{"formula": "ScInO3", "sg": "P6_3/mmc", "case": "at a temperature of 300 K", "xc": "DFT (r2SCAN)", "median MFP of heat-carrying phonons [nm]": 22, "median phonon group velocity (heat-carrying modes) [km s⁻¹]": 3.4, "median phonon lifetime (heat-carrying modes) [ps]": 5.7}
{"formula": "Yb(OH)2Cl", "sg": "P2_1/m", "case": "at a temperature of 300 K", "xc": "r²SCAN+rVV10", "median MFP of heat-carrying phonons [nm]": 24, "median phonon group velocity (heat-carrying modes) [km s⁻¹]": 2.2, "median phonon lifetime (heat-carrying modes) [ps]": 9.9}
{"formula": "AuCr2Se4", "sg": "Fd-3m", "case": "at a temperature of 300 K", "xc": "DFT (r2SCAN)", "median MFP of heat-carrying phonons [nm]": 77, "median phonon group velocity (heat-carrying modes) [km s⁻¹]": 1.6, "median phonon lifetime (heat-carrying modes) [ps]": 41}
{"formula": "AgScP2O7", "sg": "P2_1/c", "case": "at a temperature of 300 K", "xc": "DFT (r2SCAN)", "median MFP of heat-carrying phonons [nm]": 1.2, "median phonon group velocity (heat-carrying modes) [km s⁻¹]": 1.4, "median phonon lifetime (heat-carrying modes) [ps]": 0.79}
{"formula": "TmBi2O4Br", "sg": "P4/mmm", "case": "at a temperature of 300 K", "xc": "DFT (r2SCAN)", "median MFP of heat-carrying phonons [nm]": 33, "median phonon group velocity (heat-carrying modes) [km s⁻¹]": 2.1, "median phonon lifetime (heat-carrying modes) [ps]": 16}
{"formula": "AuAsO4", "sg": "C2/c", "case": "at a temperature of 300 K", "xc": "DFT (r2SCAN)", "median MFP of heat-carrying phonons [nm]": 41, "median phonon group velocity (heat-carrying modes) [km s⁻¹]": 2.3, "median phonon lifetime (heat-carrying modes) [ps]": 18}
{"formula": "pyrite-type GeN2", "case": "at a temperature of 300 K", "xc": "DFT (r2SCAN)", "median MFP of heat-carrying phonons [nm]": 400, "median phonon group velocity (heat-carrying modes) [km s⁻¹]": 6.1, "median phonon lifetime (heat-carrying modes) [ps]": 49}
{"formula": "ordered GeSe0.25S0.75", "sg": "P-1", "case": "at a temperature of 600 K", "xc": "r²SCAN+rVV10", "median MFP of heat-carrying phonons [nm]": 15, "median phonon group velocity (heat-carrying modes) [km s⁻¹]": 2.0, "median phonon lifetime (heat-carrying modes) [ps]": 6.5}
{"formula": "CdIn4As4S", "sg": "R3m", "case": "at a temperature of 300 K", "xc": "r²SCAN+rVV10", "median MFP of heat-carrying phonons [nm]": 250, "median phonon group velocity (heat-carrying modes) [km s⁻¹]": 2.0, "median phonon lifetime (heat-carrying modes) [ps]": 120}
{"formula": "Mg4Te3Se", "sg": "P-4m2", "case": "at 300 K", "xc": "r²SCAN+rVV10", "median MFP of heat-carrying phonons [nm]": 92, "median phonon group velocity (heat-carrying modes) [km s⁻¹]": 2.0, "median phonon lifetime (heat-carrying modes) [ps]": 44}
{"formula": "SrMn2F6", "sg": "P-31m", "case": "at a temperature of 300 K", "xc": "r²SCAN+U", "median MFP of heat-carrying phonons [nm]": 14, "median phonon group velocity (heat-carrying modes) [km s⁻¹]": 2.4, "median phonon lifetime (heat-carrying modes) [ps]": 5.3}
{"formula": "Ca3In2Si3O12 garnet", "case": "at a temperature of 600 K", "xc": "DFT (r2SCAN)", "median MFP of heat-carrying phonons [nm]": 15, "median phonon group velocity (heat-carrying modes) [km s⁻¹]": 3.7, "median phonon lifetime (heat-carrying modes) [ps]": 3.8}
{"formula": "Er2CdS4 spinel", "case": "at a temperature of 300 K", "xc": "DFT (r2SCAN)", "median MFP of heat-carrying phonons [nm]": 160, "median phonon group velocity (heat-carrying modes) [km s⁻¹]": 2.1, "median phonon lifetime (heat-carrying modes) [ps]": 72}
{"formula": "Eu3GaO6", "sg": "Cmc2_1", "case": "at a temperature of 300 K", "xc": "DFT (r2SCAN)", "median MFP of heat-carrying phonons [nm]": 73, "median phonon group velocity (heat-carrying modes) [km s⁻¹]": 2.7, "median phonon lifetime (heat-carrying modes) [ps]": 20}
{"formula": "SrTeO4 (strontium tellurate)", "sg": "Pbcn", "case": "at a temperature of 600 K", "xc": "DFT (r2SCAN)", "median MFP of heat-carrying phonons [nm]": 8.2, "median phonon group velocity (heat-carrying modes) [km s⁻¹]": 2.1, "median phonon lifetime (heat-carrying modes) [ps]": 4.2}
{"formula": "CaMn3O(PO4)3", "sg": "P2_1/m", "case": "at a temperature of 600 K", "xc": "r²SCAN+U", "median MFP of heat-carrying phonons [nm]": 1.2, "median phonon group velocity (heat-carrying modes) [km s⁻¹]": 2.6, "median phonon lifetime (heat-carrying modes) [ps]": 0.56}